First-principles data

Compound; Symmetry; Method; Formation energy per atom [eV/atom]
monoclinic Ag₂BaCuSe₃; P2₁/m, monoclinic; r²SCAN; -0.71
La2Yb2Sb3; I213; r²SCAN; -1.27
LiZnVO4; P21; r²SCAN; -2.27
monoclinic Cl₁₉K₁₀Na₉; C2/m, monoclinic; r2SCAN+rVV10; -2.18